Simulation summary

crystal	system	method	remark	core-level Ti 2p3/2 binding-energy shift (relative to the substrate's own line) [eV]
hydroxylated (001) surface of anatase TiO2 with 4.7 terminal OH groups per nm²	Ti atom (in C3H8O2Ti; bonded to 2 O, and to 2 O of the surface) of the adsorbed product of the step (O)2Ti(OiPr)2* + H2O → (O)2Ti(OH)(OiPr)* + iPrOH (earlier: Ti(OiPr)4 binds at O-H and loses OiPr as iPrOH, then the grafted group loses OiPr as iPrOH to another O-H), surface coverage 0.78 nm⁻²	PBEsol ΔSCF on r2SCAN+rVV10 geometries	its lab check passed, but had no case like this; the real surface's full reconstruction is left out; the product may have lower forms; less sure for a transition metal in a compound	-0.62
bare TiN(111), ending in Ti	surface Ti atom (bonded to 3 N, and to O of the adsorbate; level with the adsorbate-free surface's top heavy atom; one of 6 alike) beside reacted RuO4 (split into Ru (on Ti) and 4 × O (on Ti)), surface coverage 1.08 nm⁻²	PBEsol ΔSCF on r2SCAN+rVV10 geometries	its lab check passed, but had no case like this; other products may be lower	-0.31
bare C54-TiSi2(001)	surface Ti atom (bonded to 8 Si, and to N of the adsorbate; 0.1 Å above the adsorbate-free surface's top heavy atom; one of 2 alike) beside intact adsorbed Sn(NMe2)4, coverage 0.64 per nm²	PBEsol ΔSCF on r2SCAN+rVV10 geometries	its lab check passed, but had no case like this; the thin slab distorts; the surface is metastable, as it has a lower form; partly dissociated, with a bond stretched by over 18%; at best metastable, as a reacted form is lower	0.84